Computed values

DFT-r2SCAN predicts that an O atom (bonded to 3 Ga and 1 Zn at 1.81 to 2.21 Å) in amorphous InGaZnO4 with a low mass density of 4.75 g cm⁻³ (quenched sample no. 7, free of defects) (remark: such values missed their lab check; a learned potential made the glass) has a ¹⁷O quadrupole coupling constant (C_Q) of -2.98 MHz and a ηQ of 0.88.